According to RPBE on r2SCAN geometries, Rh_Ru at the (111) CTB in Ru (space group Fm-3m, cubic) (remark: not checked against measurements) has a segregation energy at the site closest to the fault plane (negative = bound) of 0.143 eV and a segregation energy at the lowest-energy site near the fault (negative = bound) of -0.023 eV.

At the HSE06 on r2SCAN geometries level, As substituting for N at the I1 intrinsic stacking fault on (0001) in GaN (space group P63mc, hexagonal) (charge state 0) (remark: not checked against measurements) shows a segregation energy at the site closest to the fault plane (negative = bound) of -0.074 eV.

According to r2SCAN, iridium on the gold sublattice at the γus configuration for (111) slip by 1/6[11-2] in Au (space group Fm-3m, cubic) (remark: not checked against measurements) has a segregation energy at the site closest to the fault plane (negative = bound) of 0.117 eV, a segregation energy at the lowest-energy site near the fault (negative = bound) of 0.010 eV and a Δγ per 1% of sites (dilute random solution estimate) of 5.6 mJ/m².

At the PBEsol on r2SCAN geometries level, Si-site In at a (110) planar stacking fault (SF) in MoSi2 (space group I4/mmm, tetragonal) (R = 1/4[1-11]) (remark: not checked against measurements) shows a segregation energy at the site closest to the fault plane (negative = bound) of -0.009 eV and a segregation energy at the lowest-energy site near the fault (negative = bound) of -0.046 eV.